Simulation summary

Formula  Symmetry  Functional  Remark  Enthalpy of mixing ΔH_mix from the I-4m2 end members CaMgAg₅ and CaMgAu₅ [meV/atom]
CaMgAg2Au3  C2  LDA  doubtful: it includes the strain energy of another functional's geometry  -42.43